First-principles data

monoclinic InGaO₃ (C2/m), (001)-oriented surface, 11.8 Å film / TPSS / calculated smallest direct gap: 0.783 eV [observed: bulk InGaO3 (β-Ga2O3 type, C2/m): band gap = 3.3 eV (approximate)]